* reactant adduct in the vapor-phase ligand-exchange step HfF4 + SiH(CH3)3 → HfHF3 + SiF(CH3)3, S = 0: r²SCAN-D4//ωB97X-D3(BJ) (remark: not checked against measurements) enthalpy at 298 K relative to the separated reactants -33.5 kJ/mol
* reactant adduct in the vapor-phase ligand-exchange step SiF2(CH3)2 + Al(CH3)3 → SiF(CH3)3 + Al(CH3)2F, S = 0: r²SCAN-D4//ωB97X-D3(BJ) (remark: not checked against measurements) enthalpy at 298 K relative to the separated reactants -42.0 kJ/mol
* product complex of the vapor-phase ligand redistribution SiF3CH2CH3 + Zn(C2H5)2 → SiF2(CH2CH3)2 + Zn(C2H5)F, S = 0: PBE0-D3(BJ)//ωB97X-D3(BJ) (remark: not checked against measurements) enthalpy at 298 K relative to the separated reactants -4.1 kJ/mol
* an intermediate of the gas-phase ligand exchange ScBr3 + Ga(CH3)3 → Sc(CH3)Br2 + Ga(CH3)2Br, singlet, with both the old and the new bonds: PBE0-D3(BJ)//ωB97X-D3(BJ) (remark: not checked against measurements) enthalpy at 298 K relative to the separated reactants -125.5 kJ/mol
* reactant complex of the gas-phase ligand exchange Al(CH3)2Cl + Si(CH3)3(N(CH3)2) → Al(N(CH3)2)(CH3)Cl + Si(CH3)4, S = 0: PBE0-D3(BJ)//ωB97X-D3(BJ) (remark: not checked against measurements) enthalpy at 298 K relative to the separated reactants -117.2 kJ/mol
* product complex of the gas-phase protolysis Ta((CH3)3CN)(N(CH3)2)3 + CH3OH → Ta((CH3)3CN)(N(CH3)2)2(CH3O) + HN(CH3)2, S = 0: PBE0-D3(BJ)//ωB97X-D3(BJ) (remark: not checked against measurements) enthalpy at 298 K relative to the separated reactants -105.9 kJ/mol
* reactant complex of the gas-phase abstraction SiH(N(CH3)2)3 + Cl → Si(N(CH3)2)3 + HCl, total electron spin 1/2: r²SCAN-D4//ωB97X-D3(BJ) (remark: not checked against measurements) enthalpy at 298 K relative to the separated reactants -112.2 kJ/mol
* product-complex minimum on the gas-phase potential energy surface for the protolysis Si(NH2)(OCH3)3 + NH3 → Si(NH2)2(OCH3)2 + CH3OH, S = 0: ωB97M-V//ωB97X-D3(BJ) (remark: not checked against measurements) enthalpy at 298 K relative to the separated reactants 16.6 kJ/mol
* reactant complex of the gas-phase ligand exchange Ti(N(CH3)2)2Cl2 + BH3 → TiH(N(CH3)2)Cl2 + BH2N(CH3)2, S = 0: r²SCAN-D4//ωB97X-D3(BJ) (remark: not checked against measurements) enthalpy at 298 K relative to the separated reactants -67.2 kJ/mol
* pre-reaction complex of the gas-phase protolysis Ru(NH2)2Cl2 + NH3 → Ru(NH2)3Cl + HCl, S = 0: PW6B95-D3(BJ)//ωB97X-D3(BJ) (remark: not checked against measurements) enthalpy at 298 K relative to the separated reactants -125.1 kJ/mol
* pre-reaction complex of the gas-phase protolysis Ga(CH3O)2F + CH3OH → Ga(CH3O)3 + HF, S = 0: PBE0-D3(BJ)//ωB97X-D3(BJ) (remark: not checked against measurements) enthalpy at 298 K relative to the separated reactants -83.8 kJ/mol
* reactant complex of the gas-phase ligand exchange Al(CH3)2Cl + Al(N(CH3)2)3 → Al(N(CH3)2)(CH3)2 + Al(N(CH3)2)2Cl, S = 0: r²SCAN-D4//ωB97X-D3(BJ) (remark: not checked against measurements) enthalpy at 298 K relative to the separated reactants -150.4 kJ/mol
* pre-reaction complex of the gas-phase protolysis ScCl3 + CH3SH → Sc(CH3S)Cl2 + HCl, S = 0: PW6B95-D3(BJ)//ωB97X-D3(BJ) (remark: not checked against measurements) enthalpy at 298 K relative to the separated reactants -108.9 kJ/mol
* an intermediate of the gas-phase ligand exchange Co(tmeda)Cl2 + AlH(CH3)2 → CoH(tmeda)Cl + Al(CH3)2Cl, quartet, with both the old and the new bonds; tmeda: tetramethylethylenediamine: ωB97M-V//ωB97X-D3(BJ) (remark: not checked against measurements) enthalpy at 298 K relative to the separated reactants -118.4 kJ/mol
* the reactant complex of the gas-phase protolysis W(CH3)5(NH2) + NH3 → W(CH3)4(NH2)2 + CH4, singlet: r²SCAN-D4//ωB97X-D3(BJ) (remark: not checked against measurements) enthalpy at 298 K relative to the separated reactants -32.1 kJ/mol
* pre-reactive complex for the oxidative addition reaction RhCl3 + Cl2 → RhCl5 in the gas phase, S = 0: PW6B95-D3(BJ)//ωB97X-D3(BJ) (remark: not checked against measurements; a ground state's spin is unsure) enthalpy at 298 K relative to the separated reactants -39.3 kJ/mol